Computed values

According to RPBE//r2SCAN+rVV10, the reaction O-H* + Ni(EtCp)2 → O-Ni(EtCp)* + EtCpH (first ligand exchange) on α-cristobalite SiO2(101) with 4.9 single Si-OH groups per nm² (1.63 nm² cell) (remark: r2SCAN+rVV10 missed its lab check on barriers; a higher saddle may lie on the way) has an energy barrier measured from the adsorbed state of 1.37 eV, a ΔE‡ measured from the infinitely separated reactants of 1.72 eV, a ΔE‡_rev (adsorbed products) of 0.46 eV and an overall energy barrier including desorption (largest rise from any state to a later one) of 1.72 eV. At the r2SCAN+rVV10//rev-vdW-DF2 level, the reaction RuH(a) → Ru(a) + H(a) on RuAl(110) with a mixed Al/Ru termination (remark: the same calculation in rev-vdW-DF2 missed its lab check; the slab's lower magnetic state isn't used) shows a forward activation barrier from the adsorbed reactant of 0.04 eV.